When TiRuIr2 (P4/mmm) is calculated with DFT-PBEsol, the θD from elastic constants is 442.4 K.
We ran WC on ScV2 (P6/mmm) (+2% (0001) biaxial strain) and found that its DOS within ~0.2 eV of EF is 1.057 states/eV per atom and its mean magnitude of the group velocity on the Fermi surface is 2.643 10⁵ m/s.
We ran SevenNet-0 (machine-learned potential) on ordered Sn0.5Ge0.25Si0.25O2 (I-4) and found that its modulus of rigidity (Hill average) is 43.14 GPa, its polycrystalline Young's modulus (Hill) is 119.8 GPa, its c11 is 331.3 GPa, its c12 is 196.3 GPa, its c13 is 125.0 GPa and its c33 is 183.7 GPa.
We ran DFT-PBEsol on H4MnBi3NS6 (R3) and found that its formation energy per atom is -0.34 eV atom⁻¹.